First-principles data

## CaPdTeO6 in P-31c, (10-10) surface, ending in Pd (out of PdTe) over half a plane of O, half a plane of O, Te (out of PdTe) and Ca2O4
DFT (r2SCAN) results
vertical relaxation of surface palladium (negative towards the centre of the slab): -0.20 Å

## Sr<sub>2</sub>Rh (100) in Fm-3m, outermost layer half a plane of Rh, subsurface 2 Sr
DFT (r2SCAN) results
vertical relaxation of surface rhodium (negative towards the centre of the slab): -0.71 Å

## Cu3SbS4 in Pmn21, (110) surface, ending in CuS over S
DFT (r2SCAN) results
vertical relaxation of surface copper (negative towards the centre of the slab): -0.57 Å
vertical relaxation of surface sulfur (negative towards the centre of the slab): 0.03 Å

## Ruddlesden-Popper Ca<sub>4</sub>Ti<sub>3</sub>O<sub>10</sub> (001), outermost layer O, subsurface Ca
DFT (r2SCAN) results
vertical relaxation of surface oxygen (negative towards the centre of the slab): -0.02 Å

## HgCdSe2 in I-42d, (101) surface, ending in half a plane of Se over Hg, Se and Cd
r2SCAN+rVV10 results
vertical relaxation of surface selenium (negative towards the centre of the slab): -0.11 Å

## B<sub>2</sub>CS (110) in I-42d, outermost layer B, subsurface CS
DFT (r2SCAN) results
vertical relaxation of surface boron (negative towards the centre of the slab): -0.38 Å

## AuGa (011) in Pnma, outermost layer Ga, subsurface Au
DFT (r2SCAN) results
vertical relaxation of surface gallium (negative towards the centre of the slab): -0.16 Å

## UFeSi (101) in Pnma, outermost layer U, subsurface USi
DFT (r2SCAN) results
vertical relaxation of surface uranium (negative towards the centre of the slab): -0.09 Å